Calculated properties

HSE predicts that As on Ga's site near the interface of Al2O3 on In0.5Ga0.5As(110) (5.0 Å into the In0.5Ga0.5As from interface 2, the lower (110) face of In0.5Ga0.5As against Al2O3, at a site bonded to 4 As) (remark: one site in one model; shallow levels aren't counted) has a stable charge state q at EF = EV (In₀.₅Ga₀.₅As) of 2 e and a stable charge state at the CBM of In₀.₅Ga₀.₅As of 0.00 e.